[LDA] CsKH2I4 in I422, at 0.5 GPa (remark: without LO-TO splitting): highest-frequency Γ mode without LO–TO splitting = 1040 cm-1
[r2SCAN] V3Ru2Ir in C2/m, same cell size and shape as V3Co2Ir (remark: without LO-TO splitting): highest-frequency Γ mode without LO–TO splitting = 313 cm-1
[SevenNet-l3i5 (machine-learned potential)] BaLaNi2Sb2 in P-3m1: modulus of rigidity (Hill average) = 21.71 GPa, VRH-averaged elastic modulus E = 58.34 GPa, stiffness matrix element C11 = 108.8 GPa, stiffness matrix element C12 = 69.36 GPa, stiffness matrix element C13 = 37.43 GPa, stiffness matrix element C33 = 76.20 GPa
[r2SCAN] LaRuZnB2 in I-4m2: volume per atom = 15.1 Å³ per atom
[LDA] Sn2Si2CGe3 in Amm2: K0 = 80 GPa
[HISS] FrRbAg2Te2 in P-3m1, +1.12% shear deformation between [11-20] and [1-100]: lowest ω_opt(Γ) (< 0 if imaginary) = 33.76 cm-1
[LDA] Mo3SSe3Te2 in P3m1, same cell size and shape as Zr3SSe3Te2: total magnetic moment per atom = 0.00 μB per atom
[r2SCAN] CsScSe2 in P-3m1: hole eff. mass (directional harmonic avg.) = 0.426 m_0
[HLE17] SrCaAgAs in F-43m: computed minimum direct band gap = 0.502 eV
[HSE12s] InBP2 in R3m: computed band gap Eg = 0.55 eV
[HSEsol] YInSSe in R3m: computed minimum direct band gap = 2.377 eV
[r2SCAN] Na2HgTe in Fm-3m: volume per atom = 27.4 Å³ per atom
[HISS] Zr3GeO8 in I-42m: computed minimum direct band gap = 6.848 eV
[HSE06] Ti4InN2S in P-6m2 (remark: doubtful: it includes the strain energy of another functional's geometry): formation energy = -1.43 eV per atom
[r2SCAN] LaNiCu2 in R-3m: ρ_calc = 7.451 g/cc, mean nearest-neighbour distance = 2.543 angstrom, length of lattice vector a = 4.138 angstrom, unit-cell edge length c = 14.64 angstrom, avg. NN distance at the La site (14 neighbors) = 3.209 angstrom
[PET-OMAD-S (machine-learned potential)] Pb4HgSTe4 in R3m (remark: without LO-TO splitting): highest-frequency Γ mode without LO–TO splitting = 180 cm-1